First-principles data

At the DFT (PBEsol) level, the band of the wag of BH2 bonded to Ge and Si (one mode per cell) at the reacting site after the step BH3(g) + H* → BH2* + H2(g) (at a surface Ge atom next to Si) on H-capped (001) face of silicon with 2×1 periodicity (simulation cell of 2.4 nm²) (remark: the product may have lower forms) shows a harmonic wavenumber of 752 cm-1. According to rev-vdW-DF2, the band of the skeletal bend at C bonded to two C and Si (mixed with the C-C stretch of CH bonded to two C; Si-C stretch of C bonded to two C and Si; one mode per cell) at the reacting site after the step O-H* + SiPh(OMe)3 → O-SiPh(OMe)2* + MeOH on amorphous SiO2 slab bearing 4.1 OH per square nanometer of surface (simulation cell of 1.5 nm²) (remark: such values missed their lab check in r2SCAN+rVV10; one small patch, and a learned potential made the glass; the product may have lower forms) has a harmonic wavenumber of 1117 cm-1.